Formula, Space group, Functional, Remark, Result
Ba1 Co1 La2 Mg1, P4/mmm, r2SCAN, "metallic, and in good metals electrons carry most of the heat", ratio of bulk to shear moduli (K/G) 1.79; P-wave velocity VP 3.35 km/s; shear wave velocity 1.90 km/s; average acoustic velocity 2.11 km/s; Debye temperature 198 K; minimum lattice thermal conductivity κ_min 0.39 W m-1 K-1
Ni1 Se1 Te1, P3m1, r²SCAN+rVV10, -, interband imaginary permittivity ε″ at 0.5 eV 57; interband imaginary permittivity ε″ at 0.75 eV 47; interband imaginary permittivity ε″ at 1 eV 33; interband imaginary permittivity ε″ at 1.25 eV 37; interband imaginary permittivity ε″ at 1.5 eV 35; interband imaginary permittivity ε″ at 2 eV 25
Cr1 Ga2 Te4, P-3m1, r²SCAN+rVV10, -, fractional change in magnetic moment per fractional change in volume 0.42; bulk modulus B 31.4 GPa
Hg1 Se2 Ta1, P-6m2, r²SCAN+rVV10, -, magnetic moment 0.19 μB per atom
C1 Sc3 Zn1, Pm-3m, r2SCAN, -, plasma energy ħω_p 2.39 eV; Fermi-surface rms average of vF 2.59 ×10⁵ m/s; figure of merit ρ0λ 24.1 ×10⁻¹⁶ Ω m²; spin polarisation of the current -85 %
Ba6 Lu2 Mo3 O18, R-3m, r2SCAN, -, "DOS effective mass md* of the conduction band 6.8 m₀; effective density of states for electrons at T = 300 K 4.5e+20 cm^-3; energy separation to the next conduction band 0.08 eV; hole mass 3.1 m₀; m*_DOS,h 4.9 m₀; valence-band effective DOS at 300 K 2.7e+20 cm^-3"
B4 Ca1 O12 Sc3, R32, r2SCAN, -, elastic constant C11 275 GPa; elastic constant C12 131 GPa; elastic constant C13 92.1 GPa; elastic constant C33 158 GPa; elastic constant C44 43.9 GPa; elastic constant C14 28.7 GPa
La5 S4 Sb1, Immm, r²SCAN+rVV10, -, bare Drude plasma energy 4.39 eV; minimum Drude plasma frequency over polarization directions 3.54 eV; lowest plasmon energy ħω_pl 11.45 eV; opaque-surface solar absorptance α_sol 50 %; luminous transmittance of a 10 nm thick film 68 %; spectral extent of optical hyperbolicity 0.00 eV